DFT results

| Compound | Space group | Case | Method | Remark | Result |
|---|---|---|---|---|---|
| Pb2AlTaO6 | Fm-3m | - | GAM | - | formation energy -1.81 eV per atom |
| Cu2CdCl4 | P-42m | - | r2SCAN+D3(BJ) | - | calculated minimum direct energy gap 1.115 eV |
| KPN2 | Fd-3m | - | PET-OMat-S (machine-learned potential) | - | polycrystalline longitudinal sound velocity 9.853 km s⁻¹; vt (polycrystal) 5.692 km s⁻¹; Debye temperature from elastic constants 798.5 K |
| K2CdSiS4 | I-42m | - | BEEF-vdW | - | volume 25.5 Å3/atom |
| NaAlTe2 | P-4m2 | - | DFT-PBEsol | without LO-TO splitting | highest phonon wavenumber at q = 0 (without LO–TO splitting) 357 cm⁻¹ |
| CrZnAl2 | I-4m2 | on the lattice of WZnAl2 | DFT-PBEsol | - | density of states within about 0.2 eV of the Fermi energy 0.320 states/eV per atom; mean carrier speed at the Fermi energy 1.569 10⁵ m/s; maximum local spin moment 0.000 μ_B |
| Ta3Mo2Rh | P4/mmm | - | DFT-HSE06 | - | calculated band gap 0.00 eV |
| YInGa2N4 | I-4 | - | DD-r2SCANH | - | calculated minimum direct energy gap 2.913 eV |